Computed values

Within PBE0-D3(BJ) on r2SCAN+rVV10 geometries, one HF molecule in amorphous SiO2 of low density (remark: not checked against measurements; the glass is a bond-switching model) is found to have a solution energy at the lowest site (from the free gas, negative if bound, median over 5 cells) of -0.41 eV.
Within PBE0-D3(BJ) on r2SCAN+rVV10 geometries, one H2 molecule in amorphous Al3O3N (remark: not checked against measurements; a learned potential made the glass; for the intact gas, which may also react with the glass) is found to have a solution energy at the lowest site (from the free gas, negative if bound, median over 5 cells) of 0.26 eV.
One He atom in amorphous Si2N2O network was studied in r2SCAN+rVV10 (remark: not checked against measurements; a learned potential made the glass), where its solution energy at the lowest site (from the free gas, negative if bound, median over 5 cells) equals 0.01 eV and its solution energy at the lowest site with zero-point energy (from the free gas, negative if bound, median over 5 cells) equals 0.03 eV.
One Ne atom in BPSG dielectric containing three boron and two phosphorus atoms per 14 silicon atoms (represented by Si28B6P4O75) was studied in r2SCAN on r2SCAN+rVV10 geometries (remark: not checked against measurements; the glass is a bond-switching model), where its solution energy at the lowest site (from the free gas, negative if bound, median over 5 cells) equals -0.06 eV.
One Ne atom in amorphous Nb2O5 network was studied in PBE0-D3(BJ) on r2SCAN+rVV10 geometries (remark: not checked against measurements; a learned potential made the glass), where its solution energy at the lowest site (from the free gas, negative if bound, median over 5 cells) equals -0.03 eV.
Within rev-vdW-DF2 on r2SCAN+rVV10 geometries, one Ne atom in Si27C18O45H54 supercell representing low-k OSG (SiCOH) with 2 terminal methyls per 3 Si (remark: not checked against measurements; the glass is a bond-switching model) is found to have a solution energy at the lowest site (from the free gas, negative if bound, median over 5 cells) of -0.11 eV.
Within r2SCAN on r2SCAN+rVV10 geometries, one Cl2 molecule in amorphous SiOCN containing 11 atomic percent hydrogen (modeled as Si40O40N18C10H14) (remark: not checked against measurements; the glass is a bond-switching model; for the intact gas, which may also react with the glass) is found to have a solution energy at the lowest site (from the free gas, negative if bound, median over 5 cells) of -0.29 eV.
One CH4 molecule in amorphous SiBCN containing 8 atomic percent hydrogen (modeled as Si28B24N54C8H10) was studied in r2SCAN+rVV10 (remark: not checked against measurements; the glass is a bond-switching model; for the intact gas, which may also react with the glass; in some cells counted from a lower form of the glass), where its solution energy at the lowest site (from the free gas, negative if bound, median over 5 cells) equals -0.40 eV and its solution energy at the lowest site with zero-point energy (from the free gas, negative if bound, median over 5 cells) equals -0.36 eV.
One HCl molecule in Si30C10O55H30 model of organosilicate glass (SiCOH) with a methyl-to-silicon ratio of 1:3 was studied in r2SCAN on r2SCAN+rVV10 geometries (remark: not checked against measurements; the glass is a bond-switching model), where its solution energy at the lowest site (from the free gas, negative if bound, median over 5 cells) equals -0.24 eV.
Within rev-vdW-DF2 on r2SCAN+rVV10 geometries, one Cl2 molecule in amorphous sp²-bonded BN (remark: not checked against measurements; the glass is a bond-switching model; for the intact gas, which may also react with the glass) is found to have a solution energy at the lowest site (from the free gas, negative if bound, median over 5 cells) of -0.63 eV.
One H2O molecule in organosilicate glass (SiCOH) with CH2 as a quarter of its bridges (modelled as Si32C16O48H32) was studied in PBE0-D3(BJ) on r2SCAN+rVV10 geometries (remark: not checked against measurements; the glass is a bond-switching model), where its solution energy at the lowest site (from the free gas, negative if bound, median over 5 cells) equals -0.53 eV.
Within rev-vdW-DF2 on r2SCAN+rVV10 geometries, one NO molecule in a-SiCN:H with 39 at.% H (modeled as Si36N22C28H54) (remark: not checked against measurements; the glass is a bond-switching model; the search can miss sites where the gas takes an electron or reacts) is found to have a solution energy at the lowest site (from the free gas, negative if bound, median over 5 cells) of -0.31 eV.
Within r2SCAN+rVV10, one Ar atom in amorphous Si4O5N2 network (remark: not checked against measurements; a learned potential made the glass) is found to have a solution energy at the lowest site (from the free gas, negative if bound, median over 5 cells) of -0.10 eV and a solution energy at the lowest site with zero-point energy (from the free gas, negative if bound, median over 5 cells) of -0.08 eV.
One HCl molecule in amorphous SiO2 containing one OH for every six silicon atoms (simulated as Si36O75H6) was studied in r2SCAN on r2SCAN+rVV10 geometries (remark: not checked against measurements; the glass is a bond-switching model), where its solution energy at the lowest site (from the free gas, negative if bound, median over 5 cells) equals -0.23 eV.
Within PBE0-D3(BJ) on r2SCAN+rVV10 geometries, one H2 molecule in hydrogenated amorphous Si network (H12Si108) in which 10% of the atoms are H (remark: not checked against measurements; a learned potential made the glass) is found to have a solution energy at the lowest site (from the free gas, negative if bound, median over 5 cells) of -0.09 eV.
One H2 molecule in amorphous silicon oxycarbide with 9% C and no H (modelled as Si42C10O64) was studied in PBE0-D3(BJ) on r2SCAN+rVV10 geometries (remark: not checked against measurements; the glass is a bond-switching model), where its solution energy at the lowest site (from the free gas, negative if bound, median over 5 cells) equals -0.15 eV.
Within r2SCAN+rVV10, one H2 molecule in a-C:H with 36 at.% H (modeled as C96H54) (remark: not checked against measurements; the glass is a bond-switching model) is found to have a solution energy at the lowest site (from the free gas, negative if bound, median over 5 cells) of -0.13 eV and a solution energy at the lowest site with zero-point energy (from the free gas, negative if bound, median over 5 cells) of -0.09 eV.
Within PBE0-D3(BJ) on r2SCAN+rVV10 geometries, one Xe atom in low-k organosilicate glass (SiCOH) with a 1:1 CH3:Si ratio (Si22C22O33H66 supercell) (remark: not checked against measurements; the glass is a bond-switching model) is found to have a solution energy at the lowest site (from the free gas, negative if bound, median over 5 cells) of -0.19 eV.
One H2O molecule in a-SiC:H with 42 at.% H (modeled as Si40C44H60) was studied in r2SCAN+rVV10 (remark: not checked against measurements; the glass is a bond-switching model), where its solution energy at the lowest site (from the free gas, negative if bound, median over 5 cells) equals -0.44 eV and its solution energy at the lowest site with zero-point energy (from the free gas, negative if bound, median over 5 cells) equals -0.39 eV.
One H2 molecule in amorphous Si3N4 network was studied in PBE0-D3(BJ) on r2SCAN+rVV10 geometries (remark: not checked against measurements; a learned potential made the glass; for the intact gas, which may also react with the glass), where its solution energy at the lowest site (from the free gas, negative if bound, median over 5 cells) equals -0.04 eV.
One H2O molecule in amorphous ZrO2 network was studied in PBE0-D3(BJ) on r2SCAN+rVV10 geometries (remark: not checked against measurements; a learned potential made the glass; for the intact gas, which may also react with the glass), where its solution energy at the lowest site (from the free gas, negative if bound, median over 5 cells) equals -0.86 eV.
Within r2SCAN on r2SCAN+rVV10 geometries, one N2 molecule in amorphous SiN:H containing 20 at.% hydrogen (modeled as Si44N62H26) (remark: not checked against measurements; the glass is a bond-switching model; for the intact gas, which may also react with the glass) is found to have a solution energy at the lowest site (from the free gas, negative if bound, median over 5 cells) of 0.40 eV.
One Cl2 molecule in FSG (SiOF) with 7 at.% F (modeled as Si36F8O68) was studied in r2SCAN on r2SCAN+rVV10 geometries (remark: not checked against measurements; the glass is a bond-switching model), where its solution energy at the lowest site (from the free gas, negative if bound, median over 5 cells) equals -0.11 eV.
One H2 molecule in amorphous MgSiO3 network was studied in r2SCAN on r2SCAN+rVV10 geometries (remark: not checked against measurements; a learned potential made the glass), where its solution energy at the lowest site (from the free gas, negative if bound, median over 5 cells) equals -0.02 eV.